{"compound": "CrCuAl", "space_group": "P4/nmm", "system": "(100) surface, 8.8 Å film", "method": "HSE12s", "remark": "doubtful: it includes the strain energy of another functional's geometry", "surface energy [J/m2]": 2.3}
{"compound": "IrCu3", "space_group": "R-3m, No. 166", "method": "r²SCAN+SOC", "density of states within about 0.2 eV of the Fermi level [states/eV per atom]": 0.518}
{"compound": "β-tellurium(VI) oxide", "method": "HSE", "median energy of the optical transitions [eV]": 10.17}
{"compound": "CsCaMnCl6", "space_group": "C2, No. 5", "system": "(100) face, 6.9 Å thin film", "method": "DFT-LDA", "ionization energy [eV]": 6.9}
{"compound": "AlGeP", "space_group": "P3m1, No. 156", "system": "(11-20) face, 3.9 Å thin film", "method": "TM", "electron affinity [eV]": 4.1}
{"compound": "Ru2Cu7PtAl4", "space_group": "Amm2, No. 38", "method": "MACE-MPA-0 (machine-learned potential)", "shear modulus (Hill average) [GPa]": 23.70, "Young's modulus (Hill average) [GPa]": 67.24, "highest zone-centre vibration of the computed cell [cm⁻¹]": 340.8, "energy of mixing from RuCu4Al2 and RuPt4Al2 in the I4mm structure [meV/atom]": -56.12, "Poisson's ratio (Hill average)": 0.419, "longitudinal speed of sound in a polycrystal [km/s]": 4.492}
{"compound": "Ta3Mo8", "space_group": "C2/m", "system": "(001) surface, 11.9 Å film", "method": "r²SCAN+rVV10", "density of states within about 0.2 eV of the Fermi level [states/eV per atom]": 0.725}
{"compound": "Mn3FeB4", "space_group": "Pm, No. 6", "system": "iron-site copper (Cu(Fe)), 1 of 4 replaced", "method": "r²SCAN", "remark": "doubtful", "substitution energy [eV]": 1.6}
{"compound": "HfNb2B4", "space_group": "Immm, No. 71", "system": "boron-site carbon (C(B)) (9-fold site), 1 of 20 replaced", "method": "r²SCAN+SOC", "substitution energy [eV]": 1.7}
{"compound": "YZnGa", "space_group": "P63mc", "system": "Al substituting for Zn, 1 in 8", "method": "r²SCAN+SOC", "density of states within about 0.4 eV of the Fermi level [states/eV per atom]": 0.295}
{"compound": "MnGa", "space_group": "R-3m, No. 166", "method": "r²SCAN", "formation energy [eV/atom]": -0.2}
{"compound": "strontium dioxide", "system": "slab cut parallel to the (100) plane, around 10 angstroms thick, outermost oxygen swapped out for selenium", "method": "r²SCAN", "remark": "doubtful: the cell isn't fully relaxed", "computed band gap [eV]": 1.7}
{"compound": "Ru4NiAl5", "space_group": "C2/m, No. 12", "method": "r²SCAN+rVV10", "remark": "doubtful: it includes the strain energy of another functional's geometry", "formation energy [eV/atom]": -0.7}
{"compound": "alpha-gadolinium(III) sulfide", "system": "(001) face, 7.5 Å thin film", "method": "TM", "ionization energy [eV]": 6.7}
{"compound": "SrMgGa4", "space_group": "P-6m2, No. 187", "system": "(11-20) face, 4.4 Å thin film", "method": "r²SCAN+D3(BJ)", "work function [eV]": 3.7}
{"compound": "WMo", "space_group": "P4/nmm", "system": "(100) surface, 8.9 Å film", "method": "HSE12s", "remark": "doubtful", "density of states within about 0.2 eV of the Fermi level [states/eV per atom]": 0.677}
{"compound": "Sc3Ru2Co", "system": "slab cut parallel to the (110) plane, thickness ≈ 9 Å, indexed as {110} in the underlying cubic cell, Ni substituted for the outermost Co", "method": "GGA-PBEsol", "density of states within about 0.2 eV of the Fermi level [states/eV per atom]": 0.886}
{"compound": "aluminum(III) oxide", "space_group": "Pm, No. 6", "system": "oxygen-site chlorine (Cl(O)) (site 8 of 9), 1 of 18 replaced", "method": "DSH", "computed widest gap near the Fermi level [eV]": 4.529, "computed gap between filled and empty levels [eV]": 3.297, "net spin moment of the cell [μB]": 1, "largest spin moment on one atom [μB]": 0.113, "experiment": "undoped Al2O3 (α, R-3c): band gap = 8.8 eV (direct)"}
{"compound": "2H-WS2", "space_group": "P63/mmc", "system": "Sn substituting for W, 1 in 8", "method": "r²SCAN+D3(BJ)", "lattice constant a [Å]": 3.239, "lattice constant c [Å]": 12.27, "mean distance from the doped site to its 6 nearest neighbours [Å]": 2.509, "change in volume per atom [%]": 3.432}
{"compound": "Hf3CoGe2", "space_group": "Pnma, No. 62", "system": "(100) face, 15.8 Å thin film", "method": "DFT-LDA", "remark": "doubtful: it includes the strain energy of another functional's geometry", "surface energy [J/m2]": 2.0}
{"compound": "Tl2Fe3S4", "space_group": "Ibam", "system": "Zn substituting for Tl, 12.5% Zn", "method": "HSE", "density of states within about 0.4 eV of the Fermi level [states/eV per atom]": 0.279}
{"compound": "TiHfCN", "space_group": "P4/mmm, No. 123", "system": "(110) face, 8.8 Å thin film", "method": "r²SCAN", "work function [eV]": 3.0}
{"compound": "MgCd2S2Te", "space_group": "P3m1, No. 156", "system": "(11-20) face, 8.5 Å thin film", "method": "HSE", "computed band gap [eV]": 2.4}
{"compound": "CsAcTe2", "space_group": "R-3m", "system": "Sb substituting for Te, 7.14% Sb", "method": "HISS", "remark": "doubtful: the cells may be in different spin or electronic states, so their differences needn't come from the stated change", "computed widest gap near the Fermi level [eV]": 1.208, "computed gap between filled and empty levels [eV]": 0.992}